Calculated properties

## RuCl2(CO)3 on O-precovered Ru(0001) (7.9 O/nm²), 1.02 nm² cell
optB88-vdW//rev-vdW-DF2 results
remark: the same calculation in rev-vdW-DF2 missed its lab check on clean surfaces; an adsorbed state may be short-lived; it may split as it lands
change in adsorption energy relative to the clean surface (positive = weaker binding): 1.99 eV

## Y-doped rocksalt Zn0.67Mg0.33O with Y on 12.5% of cation sites and charge-compensating cation vacancies on 6.25%, stress-free, one quasi-random Zn23Mg16Y6O48 cell
HSE06 on r²SCAN+rVV10 geometries results
remark: the same calculation in r2SCAN+rVV10 missed its lab check
energy relative to the wurtzite-type (B4) structure: 10.4 meV per formula unit

## the transition state for diffusion of H into the Mo(111) surface, the most weakly bound atom of an adsorbed layer of 15.5 H atoms/nm² (8 per cell), with the others left on the surface, between its most stable site on the surface and that up to 2.15 Å deep
rev-vdW-DF2 results
greatest distance moved by a host atom under the combined influence of the cell's H atoms: 0.27 Å
substrate deformation energy per supercell caused by all its H atoms: 0.89 eV

## zinc blende SiC, Ir dopant on a Si site (IrSi), 3C polytype, charge 0, spin 1/2, about Cs symmetry, nucleus: C with 3 Si at 1.87 to 1.91 Å and 1 Ir at 2.00 Å, 2.0 Å from the atom with the most spin
PBEsol on HSE06 geometries results
remark: probably depends on the cell's size
carbon-13 contact hyperfine coupling: -0.19 MHz
dipolar ¹³C hyperfine coupling constant T (A∥ = a_iso + 2T): 3.47 MHz
∫(ρ↑ − ρ↓) dV over the atom's Voronoi cell: 0.038 electrons

## adsorbate-free GaN(10-10), ordered monolayer of the phosphonic acid C4H11O3P (R-PO(OH)2 → RPO3H* + H*, R = butyl, H* on a surface anion), 4.06 molecules per nm², 2 per cell
rev-vdW-DF2 results
remark: not checked against measurements; protons moved, so the layer isn't quite the equation's product
ΔE_rxn per molecule (vs uncoated surface + gas, negative if favourable): -4.54 eV
areal reaction energy ΔE/A (uncoated surface and gas as reference, ΔE < 0 favorable): -18.4 eV/nm²

## ordinary As-As bond with an additional sulfur atom close to the interface between an Al2O3 overlayer and As-terminated In0.5Ga0.5As(001), 1.2 Å into the In0.5Ga0.5As from interface 1, the upper As-terminated (001) face of In0.5Ga0.5As against Al2O3
HSE06 results
remark: one site in one model
net spin polarization N↑ − N↓ in charge state -2: 0.00 μB
d_min of the S atom (bond to As, q = -2): 2.249 Å
IAO charge of the S atom, charge state -2: -0.32 e

## SiH3N(CH3)2 on the Ni-terminated (100) surface of δ-Ni2Si (axes b < a < c) bearing 3.8 N(CH3)2 species per nm², 1.05 nm² cell
rev-vdW-DF2 results
remark: the surface itself rearranges; the layer rearranges into a higher form than its reference, and a lower one may exist
sum of net atomic Bader charges over the adsorbate: -0.06 e
Δφ on adsorption: 0.02 eV
upper end of the adsorbate's harmonic vibrational spectrum: 3005 cm^-1

## half-OH, half-H terminated Ge(100)-(2×1) surface (one of each per dimer, every OH on the same side of the row) with Cl in place of 1.6 OH per nm², removal of one surface atom as GeCl2(g), 1.28 nm² cell
HSE06//r²SCAN+rVV10 results
remark: not checked against measurements; an upper bound
ΔE_rem (minimum over sites found, any ligands supplied by the surface): 3.59 eV

## reaction AlH3(N(CH3)3)* → AlH3* + N(CH3)3* on Ir(111) precovered with 3.1 acac per nm², 1.61 nm² cell, acac: acetylacetonate
RPBE//rev-vdW-DF2 results
remark: the layer has a lower arrangement that the search missed; the barrier may be far too high, as the path may not begin at the reactant's lowest pose; the layer rearranges into a higher form than its reference, and a lower one may exist; the search may have missed a lower arrangement of the layer; any barrier to entering the layer is left out; only an estimate, as no saddle converged
Ea,app (from the gas-phase reactant): -0.72 eV

## Zr substituting for Rh at the Σ3 (112)[1-10] symmetric tilt grain boundary in CsCl-type RhAl, substituting for Rh 1.4 Å from the boundary plane, one solute atom per 0.87 nm²
r2SCAN results
remark: not checked against measurements
E_seg relative to a substitutional site in bulk RhAl (negative if bound): -1.26 eV

## m-HfO2, Nb–Sr complex (NbHf–SrHf), charge -2, spin 1/2, about C1 symmetry, nucleus: O with 1 Nb at 2.04 Å and 2 Hf at 2.06 to 2.12 Å, 2.04 Å from the atom with the most spin
HSE06 results
principal component of A(¹⁷O) with the smallest absolute value: -4.44 MHz
oxygen-17 hyperfine interaction tensor eigenvalue with the middle absolute value: 6.21 MHz
¹⁷O HFC principal value Aii (greatest in magnitude): 7.79 MHz
core-polarisation term of the isotropic ¹⁷O HFCC: 1.36 MHz

## Zn_6 on clean InP(110), lowest form found, unreacted with the surface
HSE06+D3(BJ)//r²SCAN+rVV10 results
remark: the same calculation in r2SCAN+rVV10 missed its lab check; the flat form isn't level
binding energy per atom relative to free atoms (positive = bound): 1.08 eV
dissociation energy into adsorbed 4-atom and 2-atom clusters: 0.48 eV

## P42/nmc tetragonal Hf0.75Zr0.25O2 containing 6.25% germanium on the metal sites, stress-free, one quasi-random Hf23Zr7Ge2O64 cell
r²SCAN+rVV10 results
remark: the tetragonal cell is distorted, and is tetragonal only on average; the cell is held, and may deform if free
Z*(Ge), mean: 3.95 e
Z*(Hf), mean: 5.25 e
Z*(Zr), mean: 5.35 e
Z*(O), mean: -2.60 e

## SiMe3(NHSiMe3) adsorbed on Si(100)-(2×1), with one F on each dimer atom, coverage 0.85 per nm², intact
RPBE-D3//r²SCAN+rVV10 results
remark: not checked against measurements
binding energy to the surface (negative if bound): -0.40 eV

## NbN in P-6m2, no. 187, vacancy-mediated Cd diffusion, on N's site, paired with a vacancy of N
PBEsol on r²SCAN geometries results
remark: not checked against measurements; a structure wasn't relaxed in its final electronic state
solute–vacancy binding energy (positive = attractive): 0.75 eV

## Q³ α-cristobalite SiO2(101) surface (4.9 SiOH nm⁻²), band of the Si-O stretch of OH bonded to Si (mixed with the motion of the slab's own bonds; one mode per cell) at the reacting site after the step O-HfBr3* + H2S → O-HfBr2(SH)* + HBr (earlier: HfBr4 binds at O-H and loses Br as HBr), 1.6 nm² cell
PBEsol results
remark: the product may have lower forms
mean internuclear distance r of the bonds taking part in the stretch: 1.624 Å